PBEsol ΔSCF on r²SCAN+rVV10 geometries predicts that an O atom (bonded to C and Ta; accepting an H bond from O; one of 5 alike) of intact adsorbed Ta(OMe)5 on α-cristobalite SiO2(101) with 4.9 single silanols per nm² (coverage 0.61 per nm²) (remark: its lab check passed, but had no case like this) has an O 1s binding energy (referenced to the vacuum level of the adsorbate-free surface, calibrated to one measured line) of 536.88 eV and an oxygen 1s core-electron binding energy shift (ΔCEBE) from the same level in the substrate of -1.06 eV.
PBEsol ΔSCF on r²SCAN+rVV10 geometries gives a surface O atom (bonded to 4 Ga; 1.6 Å below the adsorbate-free surface's top heavy atom) beside intact adsorbed MoF6 on clean (010) surface of β-Ga₂O₃ (coverage = 0.73/nm2) (remark: its lab check passed, but had no case like this; the surface is metastable, as it has a lower form; partly dissociated, with a bond stretched by over 18%; at best metastable, as a reacted form is lower; a bond of the surface opens) an O 1s binding energy (referenced to the vacuum level of the adsorbate-free surface, calibrated to one measured line) of 536.84 eV and an oxygen 1s core-electron binding energy shift (ΔCEBE) from the same level in the substrate of 0.42 eV.